amorphous In2O3, In atom (with a share of the trapped electrons; neighbours O at 2.13, 2.23, 2.27 and 2.31 Å; nearest metal In at 2.85 Å; 1.89 Å from the defect) at an O vacancy holding one H (charge -1; as H on metal; the missing O was bonded to 3 In; nearest metals In at 1.7 Å, In at 1.9 Å, In at 2.2 Å, In at 3.3 Å and In at 3.7 Å) / r2SCAN ΔSCF (remark: not checked against measurements; a learned potential made the glass; the structure isn't a minimum in HSE06; it may ionize in a larger cell; metals trap two of the electrons, and in HSE06 such forms are almost never as stable as charge +1; without the cell's charged background, about 0.2 eV higher per unit of positive charge) / In 3d core-level binding energy shift relative to the In average in the defect-free film -0.15 eV
gaseous WOCl4(thf), name: tetrachlorooxo(tetrahydrofuran)tungsten / binary-encounter-Bethe (BEB) theory on G0W0 levels//ωB97X-D3(BJ) (remark: not checked against measurements) / total electron-impact ionization cross section Q<sub>ion</sub>(12 eV) 0.597 Å² / total electron-impact ionization cross section Q<sub>ion</sub>(15 eV) 4.03 Å² / total electron-impact ionization cross section Q<sub>ion</sub>(20 eV) 11.4 Å² / total electron-impact ionization cross section Q<sub>ion</sub>(30 eV) 21.8 Å² / total electron-impact ionization cross section Q<sub>ion</sub>(50 eV) 30.3 Å² / total electron-impact ionization cross section Q<sub>ion</sub>(70 eV) 32.1 Å²
C [Fd-3m], Au on C's site, neutral, 3 unpaired electrons / PBEsol (partly with r2SCAN force constants) + T-matrix (remark: not checked against measurements; leaves out scattering by the defect's spin or reorientation; from a small supercell, whose images affect the defect strongly) / ν<sub>res</sub>, lowest resonant scattering frequency of phonons, sharp or broad, from phase shifts 4.5 THz
aqueous cleavage of the In-O bond of In(OH)2(H2O)-OGa(OH)2(H2O) (a cluster model of an oxide of In, Ga, Zn or Sn, such as IGZO or ITO) by oxalic acid, 3 additional explicit H₂O, etchant at 1 mol L⁻¹, path starting with binding of the new group at the metal center / LC-ωPBE-D3(BJ)/SMD//B3LYP-D4 (remark: this method missed its lab check; the metal has fewer neighbors than in many solids, so may react far more easily than its film; the metal may hold too few waters; ωB97M-V's barriers on metals are below measured ones; forms with a further bridge, which can be much lower, were left out) / effective activation Gibbs energy at 25 °C (maximum rise above the lowest preceding minimum, reactants included) 52.2 kJ mol⁻¹ / decadic logarithm of the Eyring–Polanyi rate per bond in s⁻¹ at 25 °C with etchant at 1 mol dm⁻³ 3.6
reaction Al(N(CH3)2)3* → Al(N(CH3)2)2* + N(CH3)2* on Al-terminated θ-CuAl2(001) precovered with 6.6 I per nm², A = 1.83 nm² / r2SCAN+rVV10//rev-vdW-DF2 (remark: the same calculation in rev-vdW-DF2 missed its lab check on clean surfaces' barriers; the surface itself rearranges; only an estimate, as no saddle converged; it binds differently on the clean surface; further bonds break past the saddle) / ΔE<sub>TS</sub> relative to the clean surface (gas-phase reference for both) 5.63 eV
amorphous In-Zn mixed oxide with a molar In-to-Zn ratio of 2:1, In atom (neighbours O at 2.12, 2.13, 2.13 and 2.16 Å; H at 1.78 Å; nearest metal Zn at 3.03 Å; 1.78 Å from the defect) at an O vacancy holding one H (charge -1; as H on metal; the missing O was bonded to 3 In; nearest metals In at 1.9 Å, In at 2.0 Å, In at 2.7 Å, Zn at 3.0 Å and Zn at 3.1 Å) / r²SCAN (remark: not checked against measurements; a learned potential made the glass; it may ionize in a larger cell; metals trap two of the electrons, and in HSE06 such forms are almost never as stable as charge +1; without the cell's charged background, about 0.2 eV higher per unit of positive charge; with the core hole its sign may differ) / initial-state ΔBE(In 1s) vs. the In mean in the defect-free film 0.32 eV / defect-induced initial-state shift in the In 1s binding energy of the same atom 0.17 eV
clean (110) surface of GaAs, C atom (bonded to O and Co; one of 2 alike) of intact adsorbed CoCp(CO)2, surface coverage 0.74 nm⁻² / r2SCAN ΔSCF on r2SCAN+rVV10 geometries (remark: not checked against measurements) / initial-state part of the C 1s shift (relative to C bonded to O and Co in gaseous CoCp(CO)2) 1.42 eV
a shorted capacitor of tetragonal (P4mm) PbZr0.5Ti0.5O3 (001) between Rh(001) electrodes, 17 cation planes thick, ending in (Zr,Ti)O2, ordered alloy, fcc Rh strained to fit the film, abrupt single-domain model, at the interface that the polarization points away from / r2SCAN+rVV10 (remark: not checked against measurements; the electrode is strained by up to 6.0%) / interlayer spacing between the last cation layer of the film and the first electrode layer 2.41 Å / first-layer buckling of the electrode 0.43 Å / areal charge density σ of the nearer electrode half from Bader analysis 1.74 e/nm² / average Bader charge per O atom in the film's outermost O layer -1.16 e / largest outward offset of the film's O from its terminal cation layer 0.31 Å
bare Si(001) slab with the (2×1) reconstruction, band of the antisymmetric N-H stretch of NH2 bonded to Ge (one mode per cell) at the reacting site after the step NH3(g) → NH2* + H* (at neighbouring atoms of two dimers in one row (bare Ge and bare Ge)), simulation cell of 2.4 nm² / GGA-PBEsol (remark: the product may have lower forms) / harmonic normal-mode frequency 3475 cm^-1
Al<sub>2</sub>MgO<sub>4</sub> spinel, substitutional manganese impurity at the magnesium site / HSE / nearest-neighbor Mn-O distance (charge state +3) 1.69 Å / off-center distance of the Mn dopant, charge state +3 0.01 Å / nearest-neighbor Mn-O distance (charge state +2) 1.77 Å / off-center distance of the Mn dopant, charge state +2 0.01 Å / nearest-neighbor Mn-O distance (charge state +1) 1.88 Å / off-center distance of the Mn dopant, charge state +1 0.02 Å
a-SiOₓ (x = 1.5, Si<sub>44</sub>O<sub>66</sub> model), one HF molecule, at one cell's bottleneck, in a ring of 7 Si and 5 O atoms, centred 2.05 Å from the nearest atom of the undisturbed glass, closest contact H to O 1.43 Å / PBE0-D3(BJ) on r2SCAN+rVV10 geometries (remark: not checked against measurements; the glass is a bond-switching model) / energy barrier for permeation from the gas phase to the highest saddle point on the most favourable path through the glass 0.32 eV / migration energy E<sub>m</sub> (deepest site to the peak of the lowest-barrier path across the glass) 0.76 eV
clean (10-10) surface of GaN, surface N atom (bonded to H and 3 Ga; level with the adsorbate-free surface's top heavy atom) beside reacted HCOOH (split into CHO2 (on Ga) and H (on N)), surface coverage 1.01 nm⁻² / r2SCAN on r2SCAN+rVV10 geometries (remark: other products may be lower) / Bader charge on N in the ground state -1.50 e / final-state Bader charge of N, including the core-hole charge -1.33 e
amorphous In-Zn oxide (In:Zn = 1:2), O atom (neighbours Zn at 1.93 Å (which has 4 O), Zn at 1.94 Å (4 O), Zn at 1.99 Å (4 O), Zn at 2.00 Å (4 O)), defect-free, quenched sample 6, 1 eV broadening, energy scale calibrated to ZnO's measured peak / r2SCAN with half a core hole (remark: not checked against measurements; a learned potential made the glass) / O K-edge peak absorption cross section (single peak) 1.25 Mb
bare (100) surface of TiC, ordered monolayer of the amine C4H11N (R-NH2 → RNH2*, R = butyl), molecular coverage 5.36 nm⁻², 1 per periodic cell / optB88-vdW on rev-vdW-DF2 geometries (remark: not checked against measurements) / SAM formation energy per molecule vs the unfunctionalized surface and gas-phase precursor (negative if exothermic) -1.22 eV
non-crystalline Al<sub>2</sub>O<sub>3</sub> carrying 7.2 OH per nm² of surface, O atom (in a molecule with no bond to the surface; bonded to C; one of 6 alike) of intact adsorbed W(CO)6, surface coverage 0.90 nm⁻² / r2SCAN on r2SCAN+rVV10 geometries (remark: one small patch, and a learned potential made the glass; the surface is metastable, as it has a lower form; a bond of the surface opens) / Bader charge on O in the ground state -1.14 e / final-state Bader charge of O, including the core-hole charge -0.68 e / adsorbate's uptake of Bader electrons in response to core ionisation (overstates the charge transfer) 0.06 / highest minus lowest initial-state O 1s core-level shift (CLS) among like atoms 0.17 eV
hydroxylated monoclinic HfO<sub>2</sub>(001), 7.6 bridging OH groups per square nanometre, recoil ejection of O from the surface, 1.06 nm² slab at 0 K, O launched along the outward normal from 2.22 Å below the top atom, 3 bonds to substrate Hf / PBEsol on r2SCAN geometries (remark: not checked against measurements) / unrelaxed removal energy of neutral O (all atoms fixed) 10.13 eV
F_O-doped Zn<sub>2</sub>SnO<sub>4</sub> (P<sub>4122</sub>) at 1.56% O-site occupancy, 7.7×10²⁰ cm⁻³, neutral charge state, periodic dopant images, 3 Zn and 1 Sn nearest neighbours, cell held at the pristine r2SCAN lattice, site symmetry 1, SOC neglected / TASK on r2SCAN geometries (remark: the same calculation in HSE06 missed its lab check; another form is close in energy, and other methods may prefer it) / optical band gap widening of the undoped host with the same number of electrons in the rigid-band model 0.881 eV / rigid-band electron optical effective mass of the undoped host at equal carrier density 0.416 m0 / unscreened plasma energy of the undoped host in the rigid-band approximation at the same electron concentration 1.60 eV
(101) surface of α-cristobalite SiO<sub>2</sub> with 4.9 Q³ silanols/nm², band of the antisymmetric deformation of CH3 bonded to N (12 modes per cell) at the reacting site after the step Ge-O-H* + Hf(NMe2)4 → Ge-O-Hf(NMe2)3* + HNMe2 (earlier: GeCl4 binds at O-H and loses Cl as HCl, then H2O replaces the grafted group's Cl with OH, releasing HCl (three times)), simulation cell of 1.6 nm² / GGA-PBEsol (remark: such values missed their lab check in r2SCAN+rVV10; the product may have lower forms) / harmonic band position averaged over modes with intensities as weights 1412 cm^-1
Pca2₁ Hf<sub>0.5</sub>Zr<sub>0.5</sub>O<sub>2</sub> with 6.25% Ca on cation sites, compensated by vacancies on 3.12% of O sites, (001) epitaxial film, biaxial strain of -2%, alloy modelled by one Hf<sub>15</sub>Zr<sub>15</sub>Ca<sub>2</sub>O<sub>62</sub> SQS, spatially uniform switching by oxygen transit through the metal planes, via Pbcm / r²SCAN (remark: the same calculation in r2SCAN+rVV10 missed its lab check; real films switch at far lower fields) / intrinsic coercive field from the maximum slope of the switching path, forward 20.3 MV/cm / homogeneous-switching coercive field from the path's steepest slope, backward 20.3 MV/cm
α-quartz GeO<sub>2</sub>, indium interstitial migration, path: the lowest for long-range travel along one line, charge +3 / GGA-PBEsol (remark: an unconfirmed saddle; not checked against measurements) / migration energy 0.43 eV
bilayer of SnSSe (Se-Sn-S from the bottom) on SnSSe (S-Sn-Se from the bottom) midway between AbC AbC and AbC BcA stacking, stacking sequence read from the bottom up, capital letters denote anions / LDA (remark: not checked against measurements) / ΔE relative to AbC AbC stacking 33.49 meV per unit cell / interlayer spacing d (between the facing atomic planes) 3.058 Å
NH<sub>2</sub>O⁻-mediated Si–N bond breaking in the SiF<sub>3</sub>-NHSiH<sub>3</sub> cluster model of silicon nitride in water, 3 additional explicit water molecules, 1 M etchant, associative mechanism / ωB97M-V/C-PCM//B3LYP-D4 (remark: this method missed its lab check) / Gibbs free energy change ΔG on going from the separated reactants to the second TS (Si–O bond formation) at 25 °C -23.9 kJ mol⁻¹
m-ZrO<sub>2</sub>, substitutional technetium impurity at the zirconium site, charge -3, spin 1, about C1 symmetry, nucleus: Zr with 7 O at 2.13 to 2.30 Å and 1 Tc at 2.71 Å, 2.71 Å from the atom with the most spin / PBEsol on HSE06 geometries (remark: hardly checked against measurements for such a metal; this charge is never the stable one; the ground state is unsure; the isotropic part is numerically unsure by about 3 MHz; the isotropic part lacks core polarization) / ⁹¹Zr isotropic hyperfine coupling constant -1.53 MHz
amorphous In-Ga mixed oxide with a molar In-to-Ga ratio of 1:5, Ga atom (bonded to 4 O; to 5 O without the defect; 2.78 Å from the defect) at interstitial H (charge -1; as a hydroxyl; nearest metals Ga at 2.6 Å, In at 2.7 Å, Ga at 2.8 Å, Ga at 2.9 Å and Ga at 3.2 Å) / LAK on r2SCAN geometries (remark: such values missed their lab check; a learned potential made the glass; metals trap two of the electrons, and in HSE06 such forms are almost never as stable as charge +1; includes a lasting rearrangement of the glass) / ⁷¹Ga quadrupole coupling C_Q (eQV_zz/h) 26.3 MHz
molybdenite (MoS<sub>2</sub>) [P6<sub>3</sub>/mmc], substitutional selenium impurity at the sulfur site, 2H polytype, at the measured lattice, charge 0, atom: S with 3 Mo at 2.40 Å, 3.4 Å from the defect / PBEsol ΔSCF on r2SCAN geometries (remark: such values missed their lab check, which had only other elements) / S 2p core-level shift relative to the perfect crystal 0.03 eV
gaseous Sc(OAc)3, name: tris(acetato)scandium / binary-encounter-Bethe (BEB) theory on G0W0 levels//ωB97X-D3(BJ) (remark: not checked against measurements) / total electron-impact ionization cross section Q<sub>ion</sub>(12 eV) 0.240 Å² / total electron-impact ionization cross section Q<sub>ion</sub>(15 eV) 2.07 Å² / total electron-impact ionization cross section Q<sub>ion</sub>(20 eV) 7.13 Å² / total electron-impact ionization cross section Q<sub>ion</sub>(30 eV) 15.4 Å² / total electron-impact ionization cross section Q<sub>ion</sub>(50 eV) 23.3 Å² / total electron-impact ionization cross section Q<sub>ion</sub>(70 eV) 25.9 Å²
uncoated wurtzite-phase ZnO (10-10), ordered monolayer of the carboxylic acid C11H5F17O2 (R-COOH → RCOO* + H*, R = 1H,1H,2H,2H-perfluorodecyl, H* on a surface anion) / optB88-vdW on rev-vdW-DF2 geometries (remark: not checked against measurements; a small difference, which magnifies errors) / differential reaction energy per molecule from 1.99 to 2.39 molecules/nm² (negative = favorable) -3.8 eV / differential reaction energy per molecule from 2.39 to 2.98 molecules/nm² (negative = favorable) -3.6 eV
gaseous Zr(MeCp)Me, name: methyl(methylcyclopentadienyl)zirconium / G0W0@ωB97X-D3(BJ)//ωB97X-D3(BJ) (remark: not checked against measurements) / IE of occupied level 19, numbered from the top with degenerate levels merged 24.0 eV / IE of occupied level 20, numbered from the top with degenerate levels merged 26.9 eV / IE of occupied level 21, numbered from the top with degenerate levels merged 34.9 eV / IE of occupied level 22, numbered from the top with degenerate levels merged 36.0 eV
Nb<sub>2</sub>N [P-31m], chlorine trapped by the niobium vacancy, Cl coordinated by 5 Nb and 4 N, vacancy formation energy included, Cl from HCl releasing H<sub>2</sub>, removed Nb referenced to elemental Nb / RPBE on rescaled r2SCAN geometries (remark: not checked against measurements) / E<sub>sol</sub> (no ZPE) 4.13 eV / dissolution energy with r2SCAN zero-point correction 4.12 eV
GaP (space group F-43m) doped with C to 1.5×10²¹ cm⁻³ (6.25% substitution of Ga), neutral dopants arranged periodically, fixed undoped r2SCAN cell, without spin-orbit interaction / r²SCAN (remark: not checked against measurements; the conduction band edge is ill-defined) / E(lowest split CBM level, doped) − E<sub>CBM</sub>(undoped) -0.472 eV / spectral weight (split conduction band edge, lowest level) 20 % / energy of the second-lowest split conduction-band-edge level in the doped crystal relative to the undoped edge -0.057 eV / spectral weight of the second-lowest level of the split conduction band edge 60 % / shift of the third-lowest component of the split CBM relative to the undoped CBM 0.246 eV / third-lowest split CB-edge level spectral weight 8 %
amorphous 5:1:3 indium-gallium-zinc oxide, Ga atom (bonded to 4 O; 2.49 Å from the defect) at interstitial H (charge +1; as a hydroxyl; nearest metals Ga at 2.5 Å, In at 2.6 Å, In at 2.6 Å, In at 2.9 Å and In at 3.1 Å) / HSE06 on r2SCAN geometries (remark: such values missed their lab check; a learned potential made the glass; the sign means little, as η is near 1) / ⁷¹Ga quadrupole coupling C_Q (eQV_zz/h) -20.4 MHz
amorphous 2:3:1 indium-gallium-zinc oxide, O atom (bonded to 1 In and 2 Ga; 3.60 Å from the defect) at interstitial H (charge +1; as a hydroxyl; nearest metals Ga at 2.4 Å, Ga at 2.5 Å, In at 2.7 Å, Ga at 2.9 Å and Ga at 3.0 Å) / HSE06 on r2SCAN geometries (remark: such values missed their lab check; a learned potential made the glass) / ¹⁷O quadrupole coupling constant (C_Q) 4.72 MHz